Within HSE06 ΔSCF on r²SCAN+rVV10 geometries, a Zn atom (in HOZn; bonded to O, and to 2 O of the surface) of the adsorbed product of the step O-ZnMe* + H2O → O-Zn(OH)* + CH4 (earlier: ZnMe2 binds at O-H and loses Me as CH4) on hydroxylated wurtzite ZnO(0001), with 5.6 bridging OH per nm² (coverage 0.92 per nm²) (remark: not checked against measurements; the slab has an unscreened polarization field; the product may have lower forms) is found to have a core-level Zn 2p3/2 binding-energy shift (relative to Zn bonded to 2 C in gaseous ZnMe2) of -3.41 eV. Within r2SCAN, an O atom (bonded to 3 Ga; 3.06 Å from the defect) at an O vacancy with one H 2.3 Å away (charge -1; as H on metal; the missing O was bonded to 1 In and 3 Ga; the metals nearest to the vacant site are Ga at 1.6 Å, Ga at 1.7 Å, Ga at 2.3 Å, In at 2.7 Å and Ga at 3.3 Å) in a-In-Ga-O (cation ratio In:Ga = 1:2) (remark: such values missed their lab check; a learned potential made the glass; metals trap two of the electrons, and in HSE06 such forms are almost never as stable as charge +1) is found to have a nuclear quadrupole coupling constant C_Q of ¹⁷O of 5.53 MHz and an asymmetry parameter of the nuclear quadrupole interaction of 0.28. the dissociation of adsorbed SiH2I2 into adsorbed SiH2I and I on the F-covered, Si-terminated Mo3Si(110) surface (14.8 F nm⁻²) (in-plane cell area 1.35 nm²) was studied in harmonic transition-state theory on RPBE//rev-vdW-DF2 (remark: the surface itself rearranges; the layer rearranges into a lower form than its reference; an adsorbed state may be short-lived; it may split as it lands; the layer has a lower arrangement that the search missed; counts from the reactant's rearranged layer; the top may be too high, as its layer is in a higher form than the reactant's; may include a further rebuilding of the surface; only an estimate, as no saddle converged; the reactant is unbound in this method, so this means little), where its log10 of the forward rate coefficient in s⁻¹ at 200 °C equals -28.5, its log10 of the forward rate coefficient in s⁻¹ at 300 °C equals -21.5 and its log10 of the forward rate coefficient in s⁻¹ at 400 °C equals -16.6. Within HSE06, oxygen vacancy near the a-La2O3/a-SiO2 interface (d = 1.6 Å from interface 1 into a-SiO2, local coordination 2 × Si) (remark: one site in one model; this method missed its lab check) is found to have an isotropic HFCC (29Si) of the atom with the largest spin population, charge state +1 of -952.6 MHz. the reaction MoCl4* → MoCl3* + Cl* on Mo(321) precovered with 12.6 NH per nm² (1.11 nm² cell) was studied in r²SCAN+rVV10//rev-vdW-DF2 (remark: the same calculation in rev-vdW-DF2 missed its lab check on clean surfaces' barriers; it may split as it lands), where its ETS − EIS, with the adsorbed reactant as initial state equals 1.15 eV. Within rev-vdW-DF2, the band of the antisymmetric Si-N stretch of NH bonded to two Si (one mode per cell) at the reacting site after the step Mo(CO)6 → Mo(CO)5* + CO on β-Si3N4(0001) with NH2 and NH coverages of 6.0 and 6.0 nm⁻² (in-plane cell area of 1.5 nm²) (remark: the product may have lower forms) is found to have an average length of the stretching bonds of 1.717 Å. Ta substituting for Zr paired with Sr substituting for Zr in monoclinic ZrO2 in P2_1/c (charge 0, spin 1/2, about C1 symmetry, nucleus: Zr with 7 O at 1.98 to 2.47 Å, 2.1 Å from the atom with the most spin) was studied in HSE06 (remark: this charge is never the stable one; the isotropic part is numerically unsure by about 3 MHz; the isotropic part lacks core polarization), where its ⁹¹Zr isotropic hyperfine coupling constant equals 16.0 MHz. Within RPBE on r²SCAN geometries, Li diffusion via vacancies in RuTi in Pm-3m (replacing ruthenium, with a ruthenium-site vacancy as its partner) (remark: the same calculation in r2SCAN missed its lab check; an upper bound) is found to have a Q at fixed vacancy concentration of 3.85 eV.